First-principles data

- Pt4CuSb3 [Pbam]: r²SCAN+rVV10 heat of formation -0.16 eV/atom
- chalcopyrite MgSiAs2: r²SCAN+rVV10 heat of formation -0.41 eV/atom
- orthorhombic PbMnGeO4 [Pnma, #62]: r²SCAN+U+rVV10 heat of formation -1.79 eV/atom
- monoclinic Rh2OS2 [P2/c, #13]: r²SCAN+rVV10 heat of formation -0.65 eV/atom
- tetragonal Ni2Pd5Cu4Au [P4/mmm, #123]: GGA-PBEsol heat of formation -0.06 eV/atom
- triclinic Fe3GaO6 [P-1, #2]: HSE heat of formation -1.79 eV/atom
- orthorhombic Sr3As2 [Cmcm, #63]: r²SCAN heat of formation -1.30 eV/atom [observed: Sr3As2 (phase not stated): formation enthalpy -1.278 eV/atom (298 K)]
- tetragonal Ta2Au2Ge [P4/n, #85]: r²SCAN heat of formation -0.16 eV/atom
- tetragonal AlSi [I4/mmm, #139]: r²SCAN heat of formation 0.31 eV/atom
- orthorhombic Mo2GaB2 [Cmmm, #65], spin polarisation off: r²SCAN heat of formation -0.31 eV/atom
- orthorhombic CoZnB [Pnma, #62]: r²SCAN heat of formation 0.03 eV/atom
- orthorhombic TiW3Si2 [Fdd2, #43]: r²SCAN heat of formation -0.34 eV/atom